DFT results

Formula; Space group; Method; Result
Y2RhGeSi; C2/m; r2SCAN; "V_zz(Rh) 4.70 ×10²¹ V/m²; Rh-site field-gradient asymmetry parameter 0.27; V_zz(Ge) 9.86 ×10²¹ V/m²; Ge-site field-gradient asymmetry parameter 0.76; Ge quadrupolar coupling constant C_Q (absolute value) 46.7 MHz; maximum germanium nuclear quadrupole resonance (NQR) frequency 7.41 MHz"
K5Np2F12; C2/m; r2SCAN; magnetic moment per atom 0.37 μB per atom